DFT results

| Crystal | Method | Shortest C-Ni distance (adsorbate C, surface Ni) [Å] | max. C-C bond length (adsorbate) [Å] | C-H bond length of the adsorbed species [Å] |
|---|---|---|---|---|
| CH3CHC adsorbed on Ni(111) | rev-vdW-DF2 | 1.84 | 1.50 | 1.10 |